Computed values

formula & space group & method & ΔEf [eV per atom] \\
\hline
Sc4Sb3Te & Cmmm & r2SCAN+rVV10 & -1.21 \\
trigonal Sn3Te2Se & No. 164 & r2SCAN+rVV10 & -0.33 \\
orthorhombic FeRh4Si2 & No. 62 & r2SCAN & -0.58 \\
hexagonal Zr5CuBi3 & No. 193 & r2SCAN+rVV10 & -0.51 \\
orthorhombic HfTaN3 & No. 62 & HSE06 & -1.35 \\
tetragonal TiW7 & No. 123 & r2SCAN & -0.07 \\
tetragonal CaPd4Au8 & No. 139 & r2SCAN & -0.26 \\
LiNb2S4 & P-3m1 & r2SCAN & -1.38 \\
In16SiAs15 & I-43m & r2SCAN+rVV10 & -0.31 \\
tetragonal Mg11Cd4BeTe16 & No. 121 & HSEsol & -0.85 \\
Ag2CdSn3Se8 & R-3m & r2SCAN+rVV10 & -0.40 \\
tetragonal cadmium chromate & No. 88 & r2SCAN & -1.68 \\